crystal & system & method & remark & result \\
\hline
4H-SiC (P63mc) doped with thallium to 3.0×10²¹ cm⁻³ (6.25% of the silicon sites) & neutral dopant in a periodic supercell, hexagonal site with 4 C neighbors, undoped r2SCAN lattice parameters, 3m site symmetry, without SOC & r2SCAN meta-GGA & not checked against measurements; another form is close in energy, and other methods may prefer it; its carriers are neither clearly free nor bound & magnetic moment per dopant atom 0.44 μ_B; magnetisation projected onto the Tl atom 0.05 μ_B; mag. moment on the atoms bonded to Tl 0.22 μ_B \\
Ia-3 In$_{2}$O$_{3}$ containing 1.9×10²¹ Pb atoms/cm³ in place of 6.25% of the In atoms & charge-neutral periodic doping, site bonded to 6 oxygen atoms, cell fixed to the undoped r2SCAN lattice, dopant site symmetry 2, no spin-orbit interaction & HSE06 on r²SCAN geometries & not checked against measurements; another form is close in energy, and other methods may prefer it; unreliable, as the coarse k-mesh may polarize the carriers falsely; its carriers are neither clearly free nor bound & magnetic moment per dopant atom 1 μ_B; magnetisation projected onto the Pb atom 0.31 μ_B; mag. moment on the atoms bonded to Pb 0.49 μ_B \\